First-principles data

Pt2SeS (Fmmm) was studied in DFT (LDA) (remark: doubtful: the cell and its end members may not have kept one structure), where its enthalpy of mixing ΔH_mix from the P42/mmc end members PtS and PtSe equals 23.81 meV atom⁻¹.